Simulation summary

[HSE06//r²SCAN+rVV10] initially clean monoclinic HfO2(-111) with 0.8 HBr per nm² adsorbed, 1.31 nm² supercell: highest occupied level of the slab (relative to vacuum) = -7.41 eV, lowest unoccupied level of the slab (relative to vacuum) = -2.08 eV
[r²SCAN+rVV10] amorphous Si3N4 functionalized with NH2 (4.3/nm²) and NH (4.3/nm²), etch step (*N)3SiF + HF(g) → (*N)2SiF2 + *NH (HF breaking the Si-N back bond), cleavage of the 1.75 Å bond of the Si initially coordinated by F at 1.61 Å and N at 1.74, 1.74 and 1.75 Å, cell area 1.16 nm² (remark: one patch of a glass that a learned potential made; one site of one small amorphous model; the surface is metastable, as it has a lower form): highest occupied level of the slab (before the step, relative to vacuum) = -4.72 eV, lowest unoccupied level of the slab (before the step, relative to vacuum) = -0.86 eV
[r²SCAN+rVV10] H-terminated Si(111) (one H per surface Si atom), etch step (*Si)GeH2Cl + HCl(g) → *SiH + GeH2Cl2(g) (HCl breaking the last Ge-Si back bond), cell area 1.15 nm² (remark: its k-points omit Γ, so the gap may be too wide): highest occupied level of the slab (before the step, relative to vacuum) = -5.34 eV, lowest unoccupied level of the slab (before the step, relative to vacuum) = -3.91 eV, highest occupied level of the slab (after the step, with any gaseous product gone, relative to vacuum) = -5.05 eV
[r²SCAN+rVV10] F-terminated amorphous SiO2 (4.1 F nm⁻²), full inhibitor layer of aniline (bound by aniline + F* → C6H6N* + HF), 1.45 nm² supercell, coverage of 3.4 molecules/nm² (remark: one edge is a state of the slab's back; one patch of a glass that a learned potential made; the full layer is unfavourable at 200 °C and 100 Pa; the slab has a lower form; this layer may not form): highest occupied level of the slab (relative to vacuum) = -5.19 eV, lowest unoccupied level of the slab (relative to vacuum) = -1.47 eV